Calculated properties

[r2SCAN meta-GGA] Hf2TiNbN4 [I-4m2, No. 119]: formation energy per atom = -1.70 eV per atom
[DFT (PBEsol)] Zr2TaC2N [P-3m1]: formation energy per atom = -1.24 eV per atom